Compound & Symmetry & Case & Theory & Remark & net magnetic moment of the simulation cell (spin only) [Bohr magnetons] & Highest spin moment of any atom [Bohr magnetons] \\
\hline
trigonal ordered Ga$_{0.5}$Al$_{0.5}$P$_{0.5}$As$_{0.5}$ & P3m1 & S$_{As}$, 1/9 substitution & PBEsol+D3 & doubtful & 0.000 & 0.000 \\
tetragonal ordered MgTe$_{0.5}$Se$_{0.5}$ & P$\bar{4}$m2 & Br$_{Te}$, 1/8 substitution & LAK & doubtful: the moment doesn't fit the electron count, so bands are partly filled on this k-mesh & 0.752 & 0.015 \\
LaSi2TaO8 & I-4m2 & In substituting for Si (site 2 of 2), 1 in 6 & DFT-PBE & - & 0.999 & 0.163 \\
monoclinic ordered Ge$_{1.5}$Si$_{1.5}$N$_4$ & Pm & C$_{N}$ (site 4 of 8), 1/16 substitution & DFT (LDA) & - & 1 & 0.559 \\
monoclinic In$_2$Al$_2$P$_3$Bi & Pm & Ge$_{Bi}$, 1/4 substitution & DFT-r2SCAN & doubtful & 0.333 & 0.031 \\
monoclinic GaAl$_5$P$_6$ & Cm & V$_{P}^{×}$ (site 5 of 6), 36-atom host supercell & DFT-PBE & doubtful & 0.248 & 0.030 \\
rutile TiO$_2$ & P4$_2$/mnm & Ta$_{Ti}$, 25% Ta doping, -1% biaxial strain in the (001) plane & DFT (LDA) & doubtful & 0.274 & 0.071 \\
tetragonal Ga$_3$P$_2$As & I$\bar{4}$m2 & V$_{Ga}^{×}$ (next to 4 P), 30-atom host supercell & rSCAN & - & 1.094 & 0.074 \\